TiAg [P4/mmm] by PBEsol+DMFT => largest persistent d-electron local moment in the paramagnet 0.454 Bohr magnetons, largest equal-time local magnetic moment of any d shell 1.743 Bohr magnetons, quasiparticle mass enhancement 1.417
CsZnCoH6 [P312], at 3 gigapascals by PBEsol+DMFT => largest persistent d-electron local moment in the paramagnet 0.000 Bohr magnetons, largest equal-time local magnetic moment of any d shell 1.185 Bohr magnetons
Mo3GaC2 [P63/mmc], at the lattice parameters of Cr3GaC2 by PBEsol+DMFT => largest persistent d-electron local moment in the paramagnet 0.093 Bohr magnetons, largest equal-time local magnetic moment of any d shell 1.730 Bohr magnetons, quasiparticle mass enhancement 1.088
VSn4S10 [P-3m1] by PBEsol+DMFT => largest persistent d-electron local moment in the paramagnet 1.100 Bohr magnetons, largest equal-time local magnetic moment of any d shell 1.958 Bohr magnetons, quasiparticle mass enhancement 2.020
Sr2Mn2CP2 [C2/m] by PBEsol+DMFT => largest persistent d-electron local moment in the paramagnet 0.494 Bohr magnetons, largest equal-time local magnetic moment of any d shell 1.985 Bohr magnetons, quasiparticle mass enhancement 1.435
Ti4MnAu3 [P4/mmm] by PBEsol+DMFT => largest persistent d-electron local moment in the paramagnet 0.507 Bohr magnetons, largest equal-time local magnetic moment of any d shell 1.819 Bohr magnetons, quasiparticle mass enhancement 1.408
VWTi2C4 [R-3m] by PBEsol+DMFT => largest persistent d-electron local moment in the paramagnet 0.118 Bohr magnetons, largest equal-time local magnetic moment of any d shell 1.729 Bohr magnetons, quasiparticle mass enhancement 1.098
Mn3N2 (manganese(II) nitride) [I4/mmm], -3% uniaxial strain parallel to [001] by PBEsol+DMFT (remark: not the ground state) => largest persistent d-electron local moment in the paramagnet 3.251 Bohr magnetons, largest equal-time local magnetic moment of any d shell 3.513 Bohr magnetons